r²SCAN predicts that Sc2Rh6P (Fm-3m) has a flat-surface solar absorptance of 42 %, a −ε′/ε″ (450 nm) of 0.00, an optical reflectance for 450 nm light of 50 % and a 450 nm reflectivity contrast between light polarizations of 0 points.
r²SCAN predicts that LiLuZnF6 (P312) has a computed minimum direct band gap of 6.58 eV.
LDA predicts that Ca2ZnH6 (Fm-3m) has a D_calc of 3.04 g/cm3.
PBEsol gives Pa2AsP (R-3m) a ρph(300 K) along the most conductive axis of 11.66 μΩ·cm, a ρ_max/ρ_min over crystal directions of 1.23, a phonon contribution to the electrical resistivity at 77 K (Ziman formula) of 2.23 μΩ·cm, a relative temperature coefficient of the electron-phonon resistivity, d(ln ρ)/dT, at room temperature of 0.36 % per K, a τ_Drude(300 K) of 54.3 fs and a PBEsol plasma energy of 2.69 eV.
r2SCAN+rVV10 predicts that Heusler Ru2TaGa (Fm-3m) has a magnetic moment per atom of 0.00 μB/atom.
HSE06 gives In2(CN2)3 (R-3c) a computed VBM–CBM gap of 3.37 eV.
r²SCAN predicts that BaHg2Pb2 (I4/mmm) has a frequency of the highest optical mode at q = 0 neglecting LO–TO splitting of 123 cm-1, a wavenumber of the softest optical phonon of 15 cm-1 and a vibrational frequency of barium moving in phase with its own copies of 51 cm-1.
linear response in PBEsol gives PbAs (Fm-3m) an EPC constant λ of 0.61.
r2SCAN+rVV10 gives Li3Pt2F (R-3m) a D_calc of 10.25 g/cm3, a ΔE vs. competing phases of 33 meV atom⁻¹, a cohesion energy of 4.43 eV/atom and a DOS at EF of 0.19 per eV per atom.
r²SCAN predicts that Sr3RhSi (Amm2) has a mean atomic volume of 33.1 Å3/atom.
the Wannier-Mott model (on r2SCAN's masses and permittivity) predicts that Ba3In2O6 (I4/mmm) has an effective Bohr radius of the Mott-Wannier exciton of 7.3 Å and an exciton binding energy in the hydrogenic Wannier model of 0.232 eV.
PBEsol gives TaB (tantalum monoboride) (Pnma) a ΔHf of -0.87 eV/atom.